Crystal; Symmetry; Case; Functional; Result
Ni-Rh-Pd compound NiRh7Pd2; C2; (001) plane strained biaxially by +0.8%; DFT (PBEsol); volume 13.6 Å³/atom
SrSe2; Pnnm; -; CAM-B3LYP; calculated band gap 5.39 eV